Calculated properties

Q: What does r²SCAN+rVV10 give for UScTe3 in Cmcm?
A: The minimum scandium–tellurium bond distance d_min is 2.83 Å and the minimum uranium–tellurium bond distance d_min is 3.14 Å.

Q: What does r²SCAN+rVV10 give for C8H16Cl5NbO2 in P-1?
A: The mean Bader charge on niobium atoms is 2.55 e, the mean Bader charge on hydrogen atoms is 0.08 e, the mean Bader charge on carbon atoms is 0.18 e, the mean Bader charge on oxygen atoms is -1.10 e and the mean Bader charge on chlorine atoms is -0.60 e.

Task: estimate the r²SCAN result for Ru5FeTi4 in P4/mmm (remark: metallic, and in good metals electrons carry most of the heat).
Answer: Pugh ratio (K/G) 1.99, longitudinal elastic wave velocity (v_l) 6.59 km/s, shear-wave speed c_s 3.61 km/s, Debye sound velocity v_D 4.03 km/s, T_D 496 K and minimum lattice thermal conductivity 1.3 W/mK

Q: What does r²SCAN give for Ni2AuZn3 in P4/mmm?
A: The reflectivity (450 nm) is 41 %, the reflectivity (550 nm) is 53 %, the reflectivity (633 nm) is 64 % and the reflectivity (650 nm) is 66 %.

Q: What does r²SCAN give for RuW3Ta4 in Pmmm?
A: The minimum tantalum–ruthenium bond distance d_min is 2.76 Å and the minimum tantalum–tungsten bond distance d_min is 2.76 Å.

Q: What does r²SCAN give for ZrNbSn in I4/mmm?
A: The 4d-projected electron count per Zr site in the occupied bands is 3.1, the occupied Zr 4d band center relative to the Fermi level is -1.67 eV, the 4d-projected electron count per Nb site in the occupied bands is 4.3, the occupied Nb 4d band center relative to the Fermi level is -1.77 eV, the 5s-projected electron count per Sn site in the occupied bands is 1.3 and the occupied Sn 5s band center relative to the Fermi level is -8.04 eV.

Task: estimate the r²SCAN+U result for Na3Tl3PuI8 in R-3m.
Answer: sodium electric field gradient (V_zz) 0.055 ×10²¹ V/m², EFG asymmetry (Na) 0.77, unsigned quadrupole coupling constant (QCC) of Na 0.140 MHz, position of the highest-frequency peak in the sodium NQR spectrum 0.076 MHz, thallium electric field gradient (V_zz) -2.95 ×10²¹ V/m² and EFG asymmetry (Tl) 0.02

Q: What does r²SCAN give for PtRhBa2 in Amm2?
A: The reflectivity (450 nm) is 45 %, the reflectivity (550 nm) is 41 %, the reflectivity (633 nm) is 43 % and the reflectivity (650 nm) is 44 %.

Q: What does r²SCAN+U give for WKCs2F6 in R-3m?
A: The convex hull distance ΔE_hull is 22 meV/atom and the crystallographic density D_x is 4.82 g/cm^3.

Q: What does r²SCAN give for Co2Sb3Te in Pm?
A: The ε″ (interband, 0.5 eV) is 14, the ε″ (interband, 0.75 eV) is 9.9, the ε″ (interband, 1 eV) is 11, the ε″ (interband, 1.25 eV) is 15, the ε″ (interband, 1.5 eV) is 19 and the ε″ (interband, 2 eV) is 23.

Q: What does r²SCAN give for GaFeV6 in Pm-3?
A: The unscreened Drude plasma energy is 3.10 eV, the lowest-energy plasmon is 20.31 eV, the plasmonic FOM (−Re ε/Im ε) at 633 nm is 0.32, the fraction of incident sunlight absorbed by an opaque specimen is 33 %, the daylight transmittance of a 10 nm film is 16 % and the mean imaginary part of the interband dielectric function from 800 to 2500 nm is 72.

Task: estimate the r²SCAN result for CuNiBaGe in R3m.
Answer: small-sphere absorption in water over the 400–700 nm range 27 μm²/μm³ and small-sphere absorption in water over the 700–1350 nm range 6.4 μm²/μm³